Calculated properties

When S2Se5Sn4Te in P3m1, trigonal is calculated with rVV10, the elastic stiffness constant C33 is 31.43 GPa, the elastic stiffness constant C44 is 8.33 GPa and the νH is 0.309.
We ran HSE06 on LaInAlGe2 in P3m1 and found that its D(E) averaged from about 0.2 eV below to about 0.2 eV above EF is 0.295 states/eV per atom.
We ran PBEsol+DMFT on chromium dioxide (CrO2) in Pa-3, cubic and found that its highest long-lived on-site d-electron moment in the paramagnetic (PM) phase is 1.985 Bohr magnetons, its maximum instantaneous local moment of a d shell is 2.434 Bohr magnetons and its quasiparticle mass enhancement factor m*/mb is 5.056.
We ran LDA on Se3TeW2 in P-6m2, hexagonal (remark: doubtful: it includes the strain energy of another functional's geometry) and found that its enthalpy of formation is -0.4 eV/atom.